- MgZnTe2 (R3m): AM05 theoretical E_gap 1.46 eV